Simulation summary

According to MACE-MPA-0+D3(BJ) (machine-learned potential), SrScPO in #26 has a formation energy of -2.18 eV atom⁻¹.